Computed values

The etch step (*N)2(*NH)Si(OH) + HF(g) + NH3(g) → (*N)2(*NH)SiF + H2O(g) + NH3(g) (HF replacing OH, with NH3 as the proton's relay) on (0001) face of beta-Si3N4 carrying 6.0 OH and 6.0 NH groups per square nanometer (1.50 nm² cell) was studied in RPBE//r2SCAN+rVV10 (remark: r2SCAN+rVV10 missed its lab check on barriers; a higher saddle may lie on the way; a lower path may exist; a proton is already shared or passed in the adsorbed state; the saddle covers only a later part of the step; the surface is metastable, as it has a lower form), where its activation energy from the adsorbed state equals 1.56 eV. Within DFT-LDA, a two-layer WSSe stack with atomic planes S, W, Se, Se, W, S from bottom to top, under interlayer sliding from AbA BcB into AbA CaC stacking (at +4% biaxial strain, sites lettered from the bottom, anions in capitals) (remark: not checked against measurements) is found to have an a (fixed at the monolayer value for the given strain) of 3.319 Å, a change in the electrostatic potential jump, upper minus lower vacuum of 140.2 mV, a switchable 2D polarisation (half the magnitude of the change in vertical dipole per unit area) of 0.621 pC/m, an activation energy for interlayer sliding of 19.83 meV per unit cell, a sliding barrier per area ΔE/A of 2.079 meV/Å^2 and a max. interlayer shear stress of 555 MPa. Within HISS, a silicon dangling bond back-bonded to three silicon atoms near the interface of Al2O3 with Si(001) (0.5 Å into the Si from interface 2, the lower (001) face of Si against Al2O3, total charge 0, reaction: Si-H → H in one of that atom's back bonds) (remark: one path at one site in one model; the same calculation in HSE06 missed its lab check) is found to have an E_a (forward) of 1.84 eV, a backward barrier of 0.33 eV and a reaction energy, ΔE of 1.51 eV. Within RPBE//r2SCAN+rVV10, a neutral Cd atom on Al's site in clean AlAs(110) surface (1.36 nm² cell) (remark: r2SCAN+rVV10 missed its lab check) is found to have a segregation energy from the sixth atomic layer to the top atomic layer, negative if favourable of -0.68 eV, a segregation energy from the sixth atomic layer to the second atomic layer, negative if favourable of -0.16 eV, a total-energy difference E_3rd layer − E_6th layer of -0.04 eV and an energy of the atom in the fourth layer relative to the sixth layer of -0.01 eV. Within ωB97X-D3(BJ), IrCl3 + SiH2I2 → IrCl2I + SiH2ClI (gas-phase ligand exchange) is found to have a ΔS of reaction at 1 bar and 298 K of 3.4 J/(mol K) and a ΔZPE of reaction of 0.9 kJ mol⁻¹. Within r2SCAN+rVV10, the band of the antisymmetric C-H stretch of CH3 bonded to In (4 modes per cell) at the reacting site after the step InMe3 → InMe2* + Me* on clean Rh(111) surface (1.0 nm² cell) (remark: not checked against measurements; the product may have lower forms) is found to have an IR intensity per cell with the field normal to the surface of 6.6 km/mol. The (Y_Al–Zn_Al) defect complex in corundum (aluminum(III) oxide) (charge +1, spin 1, about C1 symmetry, nucleus: O with 4 Al at 1.88 to 2.04 Å, 2.45 Å from the atom with the most spin) was studied in r2SCAN on HSE06 geometries (remark: in a test radical the isotropic part was over 25% off the all-electron value), where its ¹⁷O A_iso equals -13.6 MHz and its anisotropic ¹⁷O hyperfine coupling constant b (A∥ = a + 2b) equals -13.6 MHz. Within rev-vdW-DF2, N(ads) on Ir(111) precovered with acac (C5H7O2) at 3.1 ligands/nm² (1.61 nm² cell, acac: acetylacetonate) (remark: this method missed its lab check on clean surfaces; the layer rearranges into a lower form than its reference; the search may have missed a lower arrangement of the layer; the clean surface's cell may differ in width) is found to have a ΔΔE_ads vs. clean surface (positive = weaker binding) of 0.28 eV. SiHMe3 adsorbed on hydroxylated monoclinic HfO2(001), with 7.6 bridging OH per nm² (coverage 0.95 per nm², intact) was studied in HSE06-D3//r2SCAN+rVV10 (remark: not checked against measurements), where its energy of adsorption, negative when adsorption is favorable equals -0.80 eV. Within HSE, the (F_O–Ga_Zr) defect complex in monoclinic zirconium(IV) oxide (charge -1, spin 1/2, on the O site with 3 Zr at a mean 2.09 Å, about C1 symmetry, nucleus: O with 1 Ga at 2.04 Å and 3 Zr at 2.13 to 2.25 Å, 2.04 Å from the atom with the most spin) (remark: this charge is never the stable one) is found to have a principal component of A(¹⁷O) with the smallest absolute value of -48.1 MHz, a ¹⁷O principal hyperfine coupling constant (middle by magnitude) of -48.4 MHz, a ¹⁷O principal hyperfine coupling constant (largest in magnitude) of -59.9 MHz and a core-polarization contribution to the ¹⁷O isotropic hyperfine coupling constant of 2.06 MHz. Within ωB97X-D3(BJ), the precursor complex in the gas-phase ligand metathesis of TiHBr3 with BH3 giving TiH2Br2 and BH2Br (singlet) is found to have an entropy change from the isolated reactants at 298 K and 1 bar of -159.4 J/(mol K), a r_Ti–B (extra reactant–reactant bond) of 2.11 Å, a Mayer bond order for the additional inter-reactant Ti-B bond of 0.73, a r_Ti–H (extra reactant–reactant bond) of 1.93 Å, a Mayer bond order for the additional inter-reactant Ti-H bond of 0.29 and a r_H–B (extra reactant–reactant bond) of 1.26 Å. Within optB88-vdW//rev-vdW-DF2, c-[CCHCH(O)CHCH]* → CHCCHCHCHO* on Pt(111) (remark: the same calculation in rev-vdW-DF2 missed its lab check) is found to have a forward barrier E_a,fwd, referenced to the adsorbed reactant of 0.77 eV.